DFT results

cubic Y2O3 in Ia-3, F on O's site next to a vacancy of O, charge 0, spin 1/2, about C1 symmetry, nucleus: Y with 5 O at 2.21 to 2.36 Å, 3.88 Å from the atom with the most spin by r2SCAN on HSE06 geometries (remark: hardly checked against measurements for such a metal; the orbital term is left out, and may be large; the isotropic part lacks core polarization) → isotropic ⁸⁹Y hyperfine coupling a 20.1 MHz, axial ⁸⁹Y hyperfine coupling b (A∥ = a + 2b) -3.13 MHz